Simulation summary

compound  system  method  remark  Ga 2p3/2 core-level binding energy (CLBE, from the surface's pre-adsorption vacuum level, aligned to one measured peak) [eV]
hydroxylated β-Ga2O3(010) surface with 5.8 terminal and 5.8 bridging OH groups per nm²  Ga atom (in CH4GaO; bonded to O and C, and to 2 O of the surface) of the adsorbed product of the step O-GaMe2* + H2O → O-GaMe(OH)* + CH4 (earlier: GaMe3 binds at O-H and loses Me as CH4), adsorbate coverage of 0.73 per nm²  r²SCAN ΔSCF on r²SCAN+rVV10 geometries  its lab check passed, but had no case like this; its calibration, in a metal, may not carry over; the product may have lower forms  1122.98